Calculated properties

Task: estimate the PBE result for Sc3AlGa4S12 (R3).
Answer: electron effective mass m* 0.27 m_e